Calculated properties

TiSi (titanium monosilicide) in Cmmm (-2.4% strain along [001], no Poisson relaxation) was studied in PBE, where its softest optical mode frequency at q = 0 (negative if unstable) equals 139.3 cm⁻¹.
MoTiSi2 in R-3m was studied in PET-OMat-S (machine-learned potential), where its softest optical mode frequency at q = 0 (negative if unstable) equals 120.2 cm⁻¹.
A sheet of SrPbPI was studied in PBEsol+D3, where its softest optical mode frequency at q = 0 (negative if unstable) equals 50.63 cm⁻¹.
matlockite PbFCl (-2.25% (001) biaxial strain) was studied in CHGNet 0.3.0 (machine-learned potential), where its softest optical mode frequency at q = 0 (negative if unstable) equals 49.10 cm⁻¹.
Within PET-OMat-S+D3(BJ) (machine-learned potential), CsKMnH6 in F-43m is found to have a softest optical mode frequency at q = 0 (negative if unstable) of 76.09 cm⁻¹.
Within PBEsol, ZrMoN2 in P-6m2 (+1% biaxial strain in the (0001) plane, other dimensions held) is found to have a softest optical mode frequency at q = 0 (negative if unstable) of 145.3 cm⁻¹.
In2GaSb3 in I-4m2 was studied in PET-OMat-S (machine-learned potential), where its softest optical mode frequency at q = 0 (negative if unstable) equals 36.05 cm⁻¹.
MnFe3 in P2/m was studied in MEAM (force field), where its softest optical mode frequency at q = 0 (negative if unstable) equals 112.5 cm⁻¹.
Within PET-OMat-S (machine-learned potential), In5GaP6 in P31m is found to have a softest optical mode frequency at q = 0 (negative if unstable) of 55.26 cm⁻¹.
Within PET-OMat-S (machine-learned potential), FeCrGe in P63/mmc is found to have a softest optical mode frequency at q = 0 (negative if unstable) of 25.07 cm⁻¹.
InAl2Sb3 in P3m1 (at 4.5 GPa) was studied in r2SCAN, where its softest optical mode frequency at q = 0 (negative if unstable) equals 32.40 cm⁻¹.
Within PET-OMat-S (machine-learned potential), SnCdSeTe in Pmm2 is found to have a softest optical mode frequency at q = 0 (negative if unstable) of 25.43 cm⁻¹.
A sheet of WSe2 (tungsten diselenide) was studied in PBE, where its softest optical mode frequency at q = 0 (negative if unstable) equals 168.8 cm⁻¹.
Cd4Zn2SeS5 in P3m1 was studied in Stillinger-Weber (force field), where its softest optical mode frequency at q = 0 (negative if unstable) equals 41.03 cm⁻¹.
ReO3 (rhenium trioxide) in P6322 (-1.5% (0001) biaxial strain) was studied in PBE, where its softest optical mode frequency at q = 0 (negative if unstable) equals 200.9 cm⁻¹.
Within SevenNet-l3i5 (machine-learned potential), Mg3PdCo8 in P-4m2 is found to have a softest optical mode frequency at q = 0 (negative if unstable) of 87.96 cm⁻¹.